{"compound": "Ti3PtS4Te4", "space_group": "P2/m", "method": "r2SCAN+rVV10", "remark": "doubtful: the result may have an error that comes from the set-up or the analysis", "mean radius of the first coordination shell around the titanium site [angstrom]": 2.574}